DFT-LDA run on Ta₂Hf₂CN₃ [P6̄m2], point defect Mo_Hf, 1 of 8 replaced (remark: doubtful: it includes the strain energy of another functional's geometry) finished: substitution energy = 2.8 eV
GGA-PBE run on hexagonal sodium phosphide(0001) slab, t_film = 17.7 Å finished: ionization potential = 2.7 eV
r2SCAN+rVV10 run on NbWSTe₃ [P3m1], point defect Sb_Te (site 3 of 3), 1 of 12 replaced finished: cell parameter a = 3.448 Å, c = 14.03 Å, ⟨dNN⟩ (dopant site, 3-fold coordination) = 2.891 Å, change in cell volume per atom = -1.095 %
PBE+D3(BJ) run on Janus SnSSe, isolated sheet, 4-layer slab finished: cleavage energy = 0.4 J/m^2
GGA-PBEsol run on MgScGaO4 [R3m], (11-20) surface, 6.6 Å film finished: electron affinity (EA) = 2.7 eV
GGA-PBEsol run on rutile chromium dioxide(100) slab, t_film = 6.6 Å finished: E_vac − EF = 6.0 eV
rSCAN run on NaSi₂(001) slab [P4₁32], t_film = 6.4 Å finished: ionization potential = 4.3 eV
MACE-MPA-0 (machine-learned potential) run on ordered Ta₀.₅Nb₀.₅As₀.₅P₀.₅ [P3m1] finished: lowest zone-center optical phonon frequency (negative if imaginary) = 117.3 1/cm
GGA-PBE run on WSiC₂(112̄0) slab [P3m1], t_film = 9.3 Å finished: density of states within about 0.2 eV of the Fermi energy = 0.347 states/eV per atom
MS2 run on nisbite (nickel diantimonide), point defect Bi_Sb, 1 of 16 replaced (remark: doubtful: it includes the strain energy of another functional's geometry) finished: substitution energy = 0.4 eV
SevenNet-0 (machine-learned potential) run on TaW₆ [Fmmm] finished: bulk modulus B = 273 GPa
SevenNet-0+D3(BJ) (machine-learned potential) run on bulk Janus 3R-MoSSe, isolated sheet, 1L finished: cleavage energy = 0.5 J/m^2
PBE0 run on LiCuAl₁₀O₁₆ [P2/m] (remark: doubtful) finished: calculated widest gap in the density of states around EF = 3.394 eV
r2SCAN+rVV10 run on K₃AuGe₄ [Pmmn], neutral point defect Au_Ge (site 2 of 2), supercell size: 32 atoms finished: net magnetic moment of the simulation cell (spin only) = 1 Bohr magnetons, highest spin moment of any atom = 0.111 Bohr magnetons
PBE+D3(BJ) run on La₂O₂Se (lanthanum oxyselenide) [P3̄m1] finished: calculated band gap Eg = 2.3 eV
r2SCAN+D3(BJ) run on ordered Hf₀.₅Ti₀.₅SSe [P2/m], isolated sheet, 2-layer slab (remark: doubtful: the gap is so narrow that the bands may be crossed or inverted) finished: calculated direct band gap = 0.208 eV
WC run on delta-titanium mononitride(110) slab, t_film = 6.0 Å (remark: doubtful: it includes the strain energy of another functional's geometry) finished: surface energy per unit area = 3.1 J/m^2
GGA-PBE run on TaWGe₂Si₂(100) slab [C2/m], t_film = 8.2 Å finished: E_vac − EF = 4.3 eV
PBE+D4 run on ordered AlSe₀.₇₅S₀.₂₅ [P3m1], point defect Cd_Al (site 4 of 4), 1 of 16 replaced (remark: doubtful: it includes the strain energy of another functional's geometry) finished: substitution energy = 1.5 eV
GGA-PBE run on β-silicon carbide finished: maximum zone-centre vibrational frequency of the computational cell = 802.6 1/cm
HSEsol run on ordered W₀.₂₅Mo₀.₇₅S₂ [Pmm2], point defect Cr_Mo (site 3 of 3), dopant: Cr, 16.7% (remark: doubtful) finished: calculated widest gap in the density of states around EF = 1.055 eV, calculated gap between the highest occupied and lowest unoccupied levels = 1.055 eV
HSE06@PBE run on MgS (magnesium sulphide), (001) surface slab, approx. thickness 10 Å, Cd instead of the outermost Mg finished: electron affinity (EA) = 4.2 eV
GGA-PBEsol run on cubic lithium cesium molybdate, point defect Mg_Li, 1 of 4 replaced (remark: doubtful: the moment doesn't fit the electron count, so bands are partly filled on this k-mesh) finished: net magnetic moment of the simulation cell (spin only) = 0.769 Bohr magnetons, highest spin moment of any atom = 0.074 Bohr magnetons
vdW-DF-cx run on AlInGaPSb2 [C2221] finished: E_form = -0.1 eV atom⁻¹